DFT results

Task: estimate the PBE0-D3(BJ)/SMD//B3LYP-D4 result for H2O2-mediated Y–O bond scission in the Y2O3 model cluster YCl2(H2O)-OY(OH)2(H2O) in water without cleavage of the etchant's O–O bond (3 further explicit waters, etchant at 1 mol/L, a path on which the metal first binds the new group) (remark: this method missed its lab check; the change with temperature is unreliable; the metal has fewer neighbors than in many solids, so may react far more easily than its film; the metal may hold too few waters; ωB97M-V's barriers on metals are below measured ones; forms with a further bridge, which can be much lower, were left out).
Answer: log₁₀(k_TST/s⁻¹) per bond (80 °C, [etchant] = 1 M) 7.9

Q: What does PBE0-D3(BJ)//ωB97X-D3(BJ) give for the reaction SbI(g) + e⁻ → Sb⁺(g) + I⁻(g) + e⁻ (remark: not checked against measurements; an atom's spin-orbit lowering may be too small)?
A: The thermochemical onset at 0 K is 7.96 eV.

Q: What does HSE06-D3(BJ)//r2SCAN+rVV10 give for the reaction O-H* + HfCl4 → O-HfCl3* + HCl at a full inhibitor layer of acetylacetone (enol) (bound by Hacac + OH* → C5H7O2* + H2O; 3.3 per nm²) on amorphous HfO2 with 6.7 OH/nm² (1.19 nm² cell) (remark: not checked against measurements; one patch of a glass that a learned potential made; the top may be a constrained point on the way into the layer)?
A: The ETS − E(separated reactants) is -0.21 eV and the shift of the transition-state energy by the inhibitor, inhibited less uninhibited surface, each at its best site is 1.55 eV.

Q: What does a collision-limit estimate on ωB97M-V//PBE0-D3(BJ) give for the gas-phase reaction W(O)H4 → W(O)H3 + H (remark: not checked against measurements)?
A: The upper-bound log10 k(p→∞) at 200 °C, with k in s⁻¹ is -12.0, the upper-bound log10 k(p→∞) at 300 °C, with k in s⁻¹ is -6.9 and the upper-bound log10 k(p→∞) at 400 °C, with k in s⁻¹ is -3.3.